Computed values

Formula; Space group; System; Method; Remark; Result; observed
Ti2NbFe2Pd; I4/mmm; -; MS2; doubtful: it includes the strain energy of another functional's geometry; mixing energy relative to Ti3Fe2Pd and Nb3Fe2Pd in the P4/mmm structure -6.819 meV per atom; -
Sr2AlNbO6; Fm-3m; -; HSE06 hybrid DFT; -; calculated band gap 4.61 eV; -
NiPt2Pd; P4/mmm; -; r²SCAN-L; -; magnetization M 0.48 Bohr magnetons per atom; -
LiZrRuP; F-43m; -; SCAN+rVV10; -; E_f -0.75 eV/atom; -
K2HfF4BrCl; Cm; -; r²SCAN+SOC; doubtful; hole effective mass (harmonic mean over directions) 5.516 m_0; -
Cu2B2STeSe2; C2; -; WC; doubtful: it includes the strain energy of another functional's geometry; E_f -0.09 eV/atom; -
Sr2Ag3Al; Cm; -; PET-MAD-S 1.6 (machine-learned potential); without LO-TO splitting; highest phonon wavenumber at q = 0 (without LO–TO splitting) 235 cm⁻¹; -
RuPtCuAl; Pmmm; -; OFR2; -; volume per atom 13.2 Å3/atom; -
B2 TiRu; Pm-3m; -; GW (G0W0@PBEsol); -; calculated band gap 0.00 eV; band gap = 0 eV (B2, a metal, no gap)
SrZnO2; P4/mmm; -; SevenNet-l3i5 (machine-learned potential); -; bulk modulus B0 97 GPa; -
TiSnO4; I-4m2; -; r2SCAN meta-GGA; -; volume per atom 12.7 Å3/atom; -
Ga2AlInAs3Sb; Cm; -1% biaxial strain in the (100) plane; PET-OMat-S (machine-learned potential); -; wavenumber of the lowest-lying optical phonon at the Brillouin zone centre (negative if imaginary) 59.66 cm⁻¹; -
Al2GeS; I-42d; -; PET-OMAD-S (machine-learned potential); -; bulk modulus B0 63 GPa; -
Mg2PbSe2S; C2/m; -; HSE06 hybrid DFT; -; calculated band gap 1.58 eV; -
NaGaS2; P-3m1; fixed NaInS2 cell; TASK; -; calculated min. direct gap 2.776 eV; -
Ga5Sc3N8; P3m1; -; DD-RSH-CAM; -; calculated band gap 3.74 eV; -
In4GaAs5; Imm2; -; r²SCAN+SOC; doubtful: it includes the strain energy of another functional's geometry; E_f -0.40 eV/atom; -
CdHgC4N4Se3S; P1; -; MACE-MPA-0 (machine-learned potential); -; wavenumber of the lowest-lying optical phonon at the Brillouin zone centre (negative if imaginary) 31.22 cm⁻¹; -
HfMnAu4; C2/m; -; r²SCAN+rVV10; -; calculated band gap 0.00 eV; -
Ti2ZnSi; P4/mmm; -; HSE06 hybrid DFT; -; "density of states within about 0.2 eV of the Fermi energy 0.436 states/eV per atom; average Fermi velocity 5.062 10⁵ m/s; G_VRH 48.86 GPa; Young's modulus E in the Hill approximation 129.7 GPa; elastic stiffness constant C11 237.7 GPa; elastic stiffness constant C12 66.96 GPa"; -
BaMg2SeS2; Immm; under uniaxial strain of +3% in the [001] direction; DFT-LDA; -; calculated band gap 1.45 eV; -
MoTiSe2Te2; P2/m; fixed HfTiSe2Te2 cell; rVV10; -; wavenumber of the lowest-lying optical phonon at the Brillouin zone centre (negative if imaginary) 61.78 cm⁻¹; -
InGaPSb; P3m1; applied [0001]–[1-100] shear of +2.25%; HISS; -; "calculated min. direct gap 0.930 eV; strain energy 1.297 meV per atom; shearing stress 0.693 GPa"; -
BaTiPb2O6; P4mm; -; HSE06 hybrid DFT; -; wavenumber of the lowest-lying optical phonon at the Brillouin zone centre (negative if imaginary) -66.02 cm⁻¹; -
CsKSb2SSe3; P1; under biaxial strain of -0.75% in the (001) plane; SevenNet-0 (machine-learned potential); -; "strain energy 0.202 meV per atom; mean biaxial stress (tension positive) -0.110 GPa"; -
SrCd2Ge2; I4/mmm; -; HSE06 hybrid DFT; -; density of states within about 0.2 eV of the Fermi energy 0.353 states/eV per atom; -
BaMgAg2Al2; P-3m1; -; DFT (PBEsol); -; calculated band gap 0.00 eV; -
NbOIBr2; C2; -; r²SCAN+D3(BJ); -; calculated band gap 1.46 eV; -
ScZrNi2; Fm-3m; -; DFT (PBEsol); -; "density of states within about 0.2 eV of the Fermi energy 0.875 states/eV per atom; average Fermi velocity 3.827 10⁵ m/s; G_VRH 44.33 GPa; Young's modulus E in the Hill approximation 120.0 GPa; elastic stiffness constant C11 190.5 GPa; elastic stiffness constant C12 108.7 GPa"; -
Ta3Nb2CN4; P3m1; -; SevenNet-l3i5 (machine-learned potential); -; wavenumber of the lowest-lying optical phonon at the Brillouin zone centre (negative if imaginary) 71.36 cm⁻¹; -
Cs2K3ClI4; Immm; -; SCAN+rVV10; doubtful: it includes the strain energy of another functional's geometry; E_f -1.92 eV/atom; -
Ga2BAlN3P; Pm; -; DD-r²SCANH+SOC; -; calculated min. direct gap 2.242 eV; -